Computed values

Crystal  Space group  Theory  Result
orthorhombic LiFe₃Cr₂O₈  Imm2  r²SCAN+U  volumetric mass density 4.65 g/cm³; decomposition energy (negative if stable) 28 meV per atom
Cu2NiSnO4  P2/m  r²SCAN+U  atomic volume 12.2 Å^3/atom